Computed values

Formula, Space group, Case, Method, Result
C2H8FN4O4P, "Cc, No. 9", -1% [001] uniaxial strain, HSE06+D3, longest F–X distance (X = first-shell neighbor) 1.572 Å; average lateral strain 0.254 %
Al2 Ba1 Ca2 Ga2, "R-3m, No. 166", -, DFT (r2SCAN), E_f -0.38 eV atom⁻¹